When the manganese interstitial (Mn_i) in 3R-MoS2 [R3m, #160] is calculated with DFT-HSE06, the nearest-neighbour Mn–S distance, charge state +2 is 2.44 Å, the nearest-neighbour Mn–S distance, charge state +1 is 2.43 Å and the nearest-neighbour Mn–S distance, charge state 0 is 2.41 Å.